Computed values

C (Fd-3m), Mg on C's site next to interstitial H, charge 0, spin 1/2, about Cs symmetry, nucleus: C with 4 C at 1.50 to 1.60 Å and 1 Mg at 2.01 Å, 1.53 Å from the atom with the most spin, mean of 2 alike by r2SCAN on HSE06 geometries (remark: in a test radical the isotropic part was over 25% off the all-electron value) -> A$_{iso}$(¹³C) -9.07 MHz, dipolar part of the ¹³C hyperfine interaction, (A∥ − A$_{iso}$)/2 1.56 MHz
4H-SiC, Si-C pair ($\mathrm{Si_{C}}$–$\mathrm{C_{i}}$), 4H polytype, charge +1, spin 1/2, on the quasi-cubic site of C, about Cs symmetry, nucleus: C with 1 C at 1.43 Å and 3 Si at 1.80 to 1.91 Å, part of the defect and with the most spin by PBEsol on HSE06 geometries (remark: this charge is never the stable one) -> A$_{iso}$(¹³C) 41.2 MHz, dipolar part of the ¹³C hyperfine interaction, (A∥ − A$_{iso}$)/2 45.5 MHz, net unpaired spin inside the atomic Voronoi polyhedron 0.460 electrons